DFT results

Compound & System & Functional & Remark & Calculated mean energy of the fourth-lowest minority-spin impurity band in the gap (above the valence band edge) [eV] & Calculated bottom of the fourth-lowest minority-spin impurity band in the gap (above the valence band edge) [eV] & Calculated top of the fourth-lowest minority-spin impurity band in the gap (above the valence band edge) [eV] & Filling of the fourth-lowest minority-spin impurity band in the gap [%] & Share on Mn of the fourth-lowest minority-spin impurity band in the gap [%] & Share on Mn's neighbors of the fourth-lowest minority-spin impurity band in the gap [%] \\
\hline
4H-SiC (P63mc) with Mn on 6.25% of the C sites (3.0×10²¹ cm⁻³) & periodic array of neutral dopants, site beside 4 Si (hexagonal), at the undoped r2SCAN lattice, site symmetry m, no spin-orbit coupling & TASK on r2SCAN geometries & not checked against measurements; another form is close in energy, and other methods may prefer it & 2.03 & 1.58 & 2.25 & 100 & 76 & 9.0 \\